Calculated properties

MnAl (Pm-3m), +1.6% biaxial strain in the (001) plane by PBEsol+DMFT → largest long-lived d-shell local moment in the paramagnetic state 1.960 Bohr magnetons, largest equal-time local magnetic moment of any d shell 2.564 Bohr magnetons